First-principles data

compound & case & method & remark & mean Bader charge before the modification (surface O bonded to 1 H of the added atoms) [e] & mean Bader charge after the modification (surface O bonded to 1 H of the added atoms) [e] & mean length of the intact back bonds to Y before the modification (surface O bonded to 1 H of the added atoms) [Å] & mean length of the intact back bonds to Y after the modification (surface O bonded to 1 H of the added atoms) [Å] \\
\hline
HF adsorbed at 3.1 nm⁻² on fluorinated bixbyite Y$_2$O$_3$(111) bearing 3.1 bridge-bonded F per nm² & surface unit cell of 1.94 nm² & r2SCAN+rVV10 & a rebuilt layer, which a real surface needn't reach & -1.46 & -1.35 & 2.214 & 2.502 \\